PBEsol gives AlZrCN [P4/mmm] a lowest zone-center optical phonon frequency (negative if imaginary) of 95.86 cm^-1.